First-principles data

Mg3Cu2O4Cl2 (space group I4/mmm), at 6 GPa / DFT-PBEsol / volume: 11.6 Å³ per atom